NaLiTi2Ir2Sn2 (P-4m2); WC; median of the optical transition energies: 2.756 eV